Computed values

1. Ta$_2$WMn (Pmma, #51), (001) facet, slab thickness = 8.8 Å: r²SCAN work function 4.90 eV
2. V$_5$Mo$_2$ (C2/m, #12), (100) facet, slab thickness = 4.5 Å: r2SCAN+SOC work function 3.66 eV
3. CaZn$_3$Al (I4mm, #107), (100) facet, slab thickness = 8.3 Å: DFT-LDA work function 3.97 eV
4. Ti$_2$MoAu (Fm$\bar{3}$m, #225), (110) facet, slab thickness = 11.1 Å: DFT-LDA work function 4.67 eV
5. Y$_3$Ru$_2$Zn (P4/mmm, #123), (101) facet, slab thickness = 12.9 Å: r²SCAN work function 3.38 eV
6. SrPd4Si4, (100) film, about 8 Å thick (on the ordered crystal's own axes): r²SCAN work function 4.15 eV
7. La$_3$IrAu (Cmcm, #63), (100) facet, slab thickness = 8.3 Å: GGA-PBEsol work function 2.87 eV
8. Pd$_7$Cu$_5$ (C2/m, #12), (100) facet, slab thickness = 3.6 Å: r²SCAN work function 4.62 eV